Calculated properties

orthorhombic CaY3Pt2 (Pmc2_1) by r2SCAN meta-GGA => formation enthalpy -0.94 eV atom⁻¹
orthorhombic ErIrGa (Pnma) by r2SCAN meta-GGA => shortest Ir–Ga bond length 2.58 Å, shortest Er–Ir bond length 2.83 Å